Computed values

Calculations on KAlF4 (Cmmm) with PBEsol yield a density of 2.706 g/cm³, a mean distance to the nearest neighbour of 1.927 Å, a lattice constant a of 7.550 Å, a lattice constant b of 7.750 Å, a lattice constant c of 2.980 Å and a mean distance from the K site to its 8 nearest neighbours of 2.676 Å.